compound	space group	case	theory	remark	result
reaction Co(Me-amd)2* + O* → Co(Me-amd)* + CH3NC(CH3)(O)NCH3* on Co(0001)	-	Me-amd: N,N'-dimethylacetamidinate	r2SCAN+rVV10//rev-vdW-DF2	this method puts whole depositions too far uphill; its magnetic state may differ from rev-vdW-DF2's	reaction energy (each species adsorbed separately) 1.18 eV
F-terminated Si(100)-(2×1) (one F per dimer atom)	-	etch step (*Si)2(*SiF)SiF + CF3(g) → (*Si)(*SiF)SiF(CF3) + *Si• (CF3• breaking the Si-Si back bond), supercell cross-section 1.18 nm²	HSE06-D3(BJ)//r2SCAN+rVV10	this method missed its lab check on barriers; a lower path may exist; for an etchant aimed at that atom, though a free one may go elsewhere; semilocal DFT tends to lower or remove radicals' barriers	activation barrier (from the adsorbed state) 0.60 eV; transition-state energy (relative to the separated reactants) 0.44 eV; reverse barrier 0.89 eV; overall barrier (largest rise from any state to a later one) 0.60 eV
cubic SrTiO3 (Pm-3m) with a 4.17% F fraction on the O sublattice (2.1×10²¹ cm⁻³)	-	neutral dopants on a regular lattice, r2SCAN cell of the dopant-free crystal, SOC off	HSE06 on r2SCAN geometries	not checked against measurements; forms that distort the whole host were lower; unreliable, as the coarse k-mesh may polarize the carriers falsely	magnetic moment per dopant 0.17 μB; magnetic moment on F 0.00 μB; magnetic moment on F's neighbors 0.02 μB
amorphous In-Ga oxide (In:Ga = 1:5)	-	Ga atom (bonded to 4 O; 2.82 Å from the defect) at an O vacancy with two H 3.9 and 4.1 Å away (charge 0; as two H on metals; the missing O was bonded to 3 Ga; the metals nearest to the vacant site are Ga at 2.1 Å, Ga at 2.1 Å, Ga at 2.8 Å, Ga at 2.9 Å and Ga at 2.9 Å)	DFT-r2SCAN	not checked against measurements; a learned potential made the glass; includes a lasting rearrangement of the glass; with the core hole its sign may differ	initial-state Ga 1s binding-energy shift (relative to its element's mean in the defect-free film) 0.08 eV; initial-state Ga 1s binding-energy shift (relative to the same atom without the defect) 0.73 eV
interstitial O near the interface of GeO2 on Ge(001)	-	0.6 Å into the amorphous GeO2 from interface 1, bonded to 2 Ge at charge 0, bonded to 2 Ge at charge -2	DFT-HSE06	one site in one model; the defect moves or rebonds away from this site	net spin moment (charge state 0) 0.00 μB; length of the O atom's shortest bond, to Ge (charge state 0) 1.743 Å; intrinsic atomic orbital (IAO) charge of the O atom (charge state 0) -0.81 e
NbSi2	P6222	Re on the Nb site (Re(Nb)), rich limits from the elemental reference phases or the onset of spontaneous vacancy formation, neglecting secondary compound phases	DFT-r2SCAN	not checked against measurements	solution energy (Nb-rich, Re from bulk Re) 0.91 eV; solution energy (Si-rich, Re from bulk Re) -0.70 eV
aqueous reaction HOCl + H16O2Si10 (SMILES O[Si]1(O)[SiH]2[SiH2][SiH]3[SiH2][SiH]([SiH2]2)[SiH2][SiH]1[SiH2]3) → HCl + H16O3Si10 (SMILES O[Si]1(O)O[SiH]2[SiH2][SiH]3[SiH2][SiH]([SiH2]2)[SiH2][SiH]1[SiH2]3)	-	1 M undissociated species in pure water, implicit solvent only	ωB97M-V/C-PCM//B3LYP-D4	checked against only a few measurements	Gibbs energy of reaction at 25 °C -434.9 kJ/mol
the reaction 2 Ni(dmap)2(g) + 9/2 [AlH(CH3)2]2(g) → Ni2Al3(s) + 6 Al(CH3)3(g) + 4 CH3N(CH3)CH2C(CH3)O(g) + 13/2 H2(g)	-	dmap: 1-dimethylamino-2-propoxide	CCSD(T) with measured sublimation enthalpies and rev-vdW-DF2's formation energy of the solid	-	reaction enthalpy at 298 K 2.63 eV
H-terminated Ge(110) (one H per surface Ge atom)	-	etch step (*Ge)(*GeH)2GeI + HI(g) → (*GeH)2GeI2 + *GeH (HI breaking the Ge-Ge back bond), supercell cross-section 1.36 nm²	HSE06-D3(BJ)//r2SCAN+rVV10 with a ωB97M-V cluster correction	r2SCAN+rVV10 missed its lab check on barriers; other bonds change too	activation barrier (from the adsorbed state) 2.21 eV; transition-state energy (relative to the separated reactants) 1.96 eV; reverse barrier 2.22 eV; overall barrier (largest rise from any state to a later one) 2.21 eV
gas-phase protolysis Nb((CH3)3CN)(N(CH3)2)3 + CH3OH → Nb((CH3)3CN)(N(CH3)2)2(CH3O) + HN(CH3)2	-	-	ωB97X-D3(BJ)	-	reaction entropy at 298 K and 1 bar 20.3 J/(mol K); zero-point contribution to the reaction enthalpy 2.8 kJ/mol
ZnO	-	vacant O site paired with Na on the Zn site (Va(O)–Na(Zn)), q = +1, point group C1, approximately Cs	HSE06 at r2SCAN's lattice	-	mean distance from Na to 3 O neighbours (for the defect's Na) 2.167 Å
tetragonal SrTiO3	I4/mcm	Cu on Ti's site, net spin 1 μB at charge +2 and 0 μB at charge +1	HSE06 + one-dimensional multiphonon theory	a lower electronic state was found; depends on the cell's size; may include a distortion of the host itself; other routes probably dominate; such values missed their lab check badly, and real capture can be far faster	direct multiphonon capture cross-section at 300 K (hole capture at charge +1) 3.2e-18 cm²; direct multiphonon capture cross-section at 150 K (hole capture at charge +1) 7.9e-19 cm²; direct multiphonon capture cross-section at 450 K (hole capture at charge +1) 7.1e-18 cm²; direct multiphonon capture coefficient at 300 K (hole capture at charge +1) 2.1e-11 cm³/s; activation energy of the capture cross-section near 300 K (hole capture at charge +1) 0.05 eV
Cl/Mo(110) at a coverage of 4.8 atoms/nm²	-	recoil ejection of Mo from the surface, outward normal recoil of Mo (10 Mo-Mo, 2 Mo-Cl surface bonds, depth 1.82 Å below the top atom), cell area 0.84 nm², 0 K	r2SCAN molecular dynamics	not checked against measurements	outward kinetic energy left to the Mo once it has escaped (estimated after a recoil of 9.989 eV) 0.04 eV
non-crystalline In–Ga–Zn oxide with [In]:[Ga]:[Zn] = 10:1:1	-	O atom (bonded to 4 In; 3.76 Å from the defect) at interstitial H (charge -1; as a hydroxyl; nearest metals In at 2.5 Å, In at 2.7 Å, In at 2.8 Å, Ga at 2.8 Å and Ga at 2.9 Å)	DFT-r2SCAN	not checked against measurements; a learned potential made the glass; it may ionize in a larger cell; metals trap two of the electrons, and in HSE06 such forms are almost never as stable as charge +1; without the cell's charged background, about 0.2 eV higher per unit of positive charge; with the core hole its sign may differ	initial-state O 1s binding-energy shift (relative to its element's mean in the defect-free film) -0.23 eV; initial-state O 1s binding-energy shift (relative to the same atom without the defect) 0.06 eV
Zr(NMe2)4 adsorbed on hydroxylated β-Ga2O3(010), with 5.8 terminal OH and 5.8 bridging OH per nm²	-	adsorbed as the whole molecule, 0.73 per square nanometre	r2SCAN+rVV10	at best metastable, as a reacted form is lower in r2SCAN+rVV10	net Bader charge on the adsorbate 0.16 e; vacuum level shift on adsorption -0.50 eV
gas-phase conversion of RhCl3 to Rh(CH3S)Cl2 via protonolysis by CH3SH with release of HCl	-	-	r2SCAN-D4//ωB97X-D3(BJ)	the same calculation in ωB97M-V missed its lab check on transition metals' reaction enthalpies; a ground state's spin is unsure	reaction enthalpy at 298 K -99.7 kJ/mol
amorphous As2Se3	-	reaction As-Se + HCl → As-Cl + H-Se of one molecule with one As-Se bond, at one 2.43 Å bond picked for a low transition state and for a low product, with the attacked As bonded to 3 Se, and the leaving Se to 2 As at an angle of 88° to the bond	r2SCAN on r2SCAN+rVV10 geometries	not checked against measurements; a learned potential made the glass	energy of the molecule beside the bond before it reacts (relative to the free gas and the empty glass) 0.24 eV
one Cd atom on free-standing monolayer 1H-WSe2 with two neighbouring empty Se columns	-	-	HSE06+rVV10 on r2SCAN+rVV10 geometries	the same calculation in r2SCAN+rVV10 missed its lab check	binding energy (at its deepest site, against the free atom, positive if bound) 1.18 eV; energy relative to the free atom (at the transition state for passing through) 0.40 eV; energy relative to an adatom on the pristine sheet (at its deepest site) -0.93 eV; energy relative to an adatom on the pristine sheet (at the transition state for passing through) 0.64 eV
zinc-blende GaP	F-43m	Sn on P's site, charge +1, spin 1, about C3v symmetry, nucleus: P with 4 Ga at 2.32 to 2.37 Å, 3.99 Å from the atom with the most spin, mean of 3 alike	PBEsol on HSE06 geometries	the ground state is unsure; the isotropic part lacks core polarization; in a test radical the isotropic part was over 25% off the all-electron value	isotropic ³¹P hyperfine coupling a 3.83 MHz; axial ³¹P hyperfine coupling b (A∥ = a + 2b) 4.94 MHz
MoSi2(112) surface reaction Si2Cl6* → SiCl2SiCl3* + Cl* (tetragonal structure, Si-terminated slab, 16.9 at./nm² of preadsorbed Si)	-	cell cross-section 1.24 nm^2	harmonic transition-state theory on rev-vdW-DF2	this method missed its lab check on clean surfaces' barriers; the layer has a lower arrangement that the search missed; the surface itself rearranges; counts from the reactant's rearranged layer; DFT didn't follow the whole path; may be too fast, as any rise to the separated fragments isn't counted	log10 of the reaction probability per collision from the gas (300 °C) -1.5
clean RuAl(110)	-	surface Al atom (bonded to 6 Ru and 3 Al, and to Co of the adsorbate; level with the adsorbate-free surface's top heavy atom; one of 2 alike) beside intact adsorbed CoCp2, adsorbate coverage of 1.00 per nm²	r2SCAN on r2SCAN+rVV10 geometries	partly dissociated, with a bond stretched by over 18%; may be in another magnetic state; at best metastable, as a reacted form is lower	range of the initial-state Al 2p3/2 shifts over the like atoms (highest less lowest) 0.29 eV
O vacancy with 2 H atoms added near the interface between orthorhombic Hf0.5Zr0.5O2(100) and amorphous SiO2	-	1.9 Å from interface 1 on the amorphous SiO2 side	DFT-r2SCAN	one site in one model; the passivant doesn't stay bonded at the defect; not checked against measurements	binding energy (positive if bound) relative to 2 separate atoms of interstitial H 2.8 Å into the amorphous SiO2 (Fermi level at mid-gap of orthorhombic Hf0.5Zr0.5O2) 1.07 eV
hydroxylated rutile SnO2(110), with 4.7 terminal OH and 4.7 bridging OH per nm²	-	reaction O-SnI3* + H2O → O-SnI2(OH)* + HI (co-reactant's ligand exchange; following O-H* + SnI4 → O-SnI3* + HI; the grafted Sn is bonded to one O and one OH of the surface), 1.29 nm² cell	r2SCAN+rVV10	sensitive to the slab's thickness; the saddle may be that of another motion	change in the cell's outward dipole (at the transition state, from the surface before the step) 0.04 e Å
HfZrO4	Pc	Al on Zr's site next to interstitial H, net spin 1 μB at charge -1 and 0 μB at charge -2, in a metastable form at charge -2	HISS	one charge is never the lowest (negative U); from an extrapolated curve; such barriers missed their lab check, and real ones can be far lower	Marcus capture barrier (electron capture at charge -1) 0.20 eV